We ran DFT-r2SCAN on a defect pair of a Si-for-Hf substitution and a Si-for-Hf substitution (SiHf–SiHf) in baddeleyite-type HfO2 (charge -2) and found that its Bader charge on a single Hf atom at 4.3 Å from the defect centre is 2.63 e, its Bader charge on a single O atom at 4.3 Å from the defect centre is -1.32 e and its Bader charge on a single O atom at 4.4 Å from the defect centre is -1.30 e.